{"formula": "amorphous In-Ga-Zn oxide (In:Ga:Zn = 4:1:1)", "case": "O atom (bonded to 1 In and 2 Ga; 3.75 Å from the defect) at interstitial H (charge -1; as H on metal; nearest metals Ga at 1.6 Å, Zn at 1.8 Å, In at 2.5 Å, Zn at 2.7 Å and Ga at 3.1 Å)", "xc": "HSE06 on r2SCAN geometries", "remark": "such values missed their lab check; a learned potential made the glass; usually not the lowest form at this charge; includes a lasting rearrangement of the glass", "C_Q (e²qQ/h) of ¹⁷O [MHz]": 6.03}
{"formula": "amorphous InGaZnO4", "case": "O atom (bonded to 2 In and 1 Ga; 3.07 Å from the defect) at interstitial H (charge -1; as a hydroxyl; nearest metals Ga at 2.6 Å, Ga at 2.7 Å, In at 2.9 Å, Ga at 3.0 Å and Ga at 3.4 Å)", "xc": "HSE06 on r2SCAN geometries", "remark": "such values missed their lab check; a learned potential made the glass; metals trap two of the electrons, and in HSE06 such forms are almost never as stable as charge +1; includes a lasting rearrangement of the glass", "C_Q (e²qQ/h) of ¹⁷O [MHz]": 5.39}